Computed values

Crystal	System	Theory	Remark	Result
atomic O on the Pt(111) surface	the most weakly bound atom of an adsorbed layer of 10.6 O atoms/nm² (5 per cell), with the others left on the surface, most stable site	rev-vdW-DF2	the layer reconstructs the surface, and other reconstructions may be lower	perpendicular height of oxygen measured from the outermost atoms of the clean surface 1.33 Å; distance from the oxygen atom to its nearest platinum neighbor 1.93 Å; distance from O to its nearest O neighbor in the adlayer 2.56 Å; AIM atomic charge q_O -0.69 e
atomic O adsorbate on the Al-terminated NiAl (100) facet	least strongly bound atom of the O adlayer (4.5 nm⁻², 3 per cell), lowest-energy site, other adatoms remaining on the surface	rev-vdW-DF2	the layer reconstructs the surface, and other reconstructions may be lower	perpendicular height of oxygen measured from the outermost atoms of the clean surface 1.26 Å; distance from the oxygen atom to its nearest aluminum neighbor 1.84 Å; distance from O to its nearest O neighbor in the adlayer 3.05 Å; AIM atomic charge q_O -1.70 e